We ran LAK on r²SCAN geometries on an O atom (bonded to 1 Ga and 3 Zn; 3.35 Å from the defect) at interstitial H (charge -1; as a hydroxyl; nearest metals Zn at 2.4 Å, Zn at 2.4 Å, Zn at 2.4 Å, Zn at 2.7 Å and Ga at 2.9 Å) in a-Ga-Zn-O (cation ratio Ga:Zn = 1:2) (remark: such values missed their lab check; a learned potential made the glass; it may ionize in a larger cell; metals trap two of the electrons, and in HSE06 such forms are almost never as stable as charge +1; includes a lasting rearrangement of the glass) and found that its ¹⁷O C_Q is -2.36 MHz. When S on O's site in rutile SnO2 in P42/mnm (net spin 1 μB at charge +1 and 0 μB at charge 0) is calculated with HSE06 hybrid DFT (remark: one charge is never the lowest (negative U)), the mass-weighted lattice relaxation ΔQ between the +1 and 0 charge states is 3.28 amu^½ Å and the largest single-atom relaxation between charge states +1 and 0 is 0.37 Å. When Bi_i in amorphous W39Si23N38 (optimized from starting points in the largest free-volume pockets, avg. over sites) is calculated with r2SCAN meta-GGA (remark: a learned potential made the glass), the Bader charge of Bi at the transition state of the easiest hop is 0.73 e, the atomic volume of Bi from Bader analysis, saddle point of the easiest hop is 21.4 Å³, the magnetic moment of Bi at the easiest hop's saddle is 0 μ_B and the closest-atom distance from Bi at the transition state of the lowest-barrier diffusion hop is 2.33 Å. We ran r²SCAN with HSE06 band edges on an Al_{Zn} center in S3SeZn4 in No. 215 (ordered compound, μi set to the pure elements) (remark: not checked against measurements) and found that its defect formation energy E^f for a mid-gap Fermi level is -0.56 eV and its favoured charge state with the Fermi energy at the middle of the band gap is 1 e.